When CoAl (Imma) is calculated with r²SCAN, the energy of formation is -0.40 eV per atom. When CoAl (ξ) is measured, the formation enthalpy is -110 kJ/mol.
We ran r²SCAN on CdIn2S4 (Fd-3m) and found that its energy of formation is -0.81 eV per atom.
When Bi2O2(SO4) (C2/c) is calculated with HSE, the energy of formation is -1.34 eV per atom.
When Ta3WOs5Ir3Zn4 (R3m) is calculated with r²SCAN, the energy of formation is -0.33 eV per atom.
When ordered Ba0.25Sr0.25Ca0.5F2 (I4/mmm) is calculated with r²SCAN, the energy of formation is -4.19 eV per atom.
When Cs3LiCuCl5 (Pnma) is calculated with r2SCAN+rVV10, the energy of formation is -1.95 eV per atom.
When NaTaSe2 (P-6m2) is calculated with r2SCAN+rVV10, the energy of formation is -1.07 eV per atom.
We ran r2SCAN+rVV10 on SiNH (Pca21) and found that its energy of formation is -0.77 eV per atom.
When BaCaSc6Au8Ge8 (P3) is calculated with r²SCAN, the energy of formation is -0.73 eV per atom.
We ran r²SCAN on MnAl2B (Pmmm) and found that its energy of formation is -0.23 eV per atom.
When VO2(OH) (P21/c) is calculated with r2SCAN+U+rVV10, the energy of formation is -1.89 eV per atom.
When Cs7SbTe2 (P21/m) is calculated with r2SCAN+rVV10, the energy of formation is -0.97 eV per atom.
When BiCu31O48 (R3) is calculated with r2SCAN+U, the energy of formation is -0.50 eV per atom.
When ordered Hf0.25Ti0.75 (P63/mmc) is calculated with r²SCAN, the energy of formation is 0.03 eV per atom.
We ran r²SCAN on Hf4O7(CO3) (P-1) and found that its energy of formation is -3.25 eV per atom.
We ran r²SCAN on Ru2O2F5 (P-1) and found that its energy of formation is -1.63 eV per atom.
We ran r²SCAN on Ti16Cu11P16Te8 (P-3m1) and found that its energy of formation is -0.77 eV per atom.
We ran r2SCAN+rVV10 on CuInZrS3 (Cmcm) and found that its energy of formation is -1.12 eV per atom.
When SrCaEr6Ir14Si14 (P4mm) is calculated with r²SCAN, the energy of formation is -1.11 eV per atom.
We ran r²SCAN on Lu5Cu4Zr10N20 (Cm) and found that its energy of formation is -1.52 eV per atom.
We ran r2SCAN+rVV10 on ordered PbSn0.5Ge0.5Te2 (Pm) and found that its energy of formation is -0.28 eV per atom.
When Ga2Mo3O12 (R-3) is calculated with r2SCAN+U, the energy of formation is -1.98 eV per atom.
When BeCoAlO4 (Pnma) is calculated with r²SCAN, the energy of formation is -2.52 eV per atom.
When MgAl2CS2 (P-3m1) is calculated with r2SCAN+rVV10, the energy of formation is -0.74 eV per atom.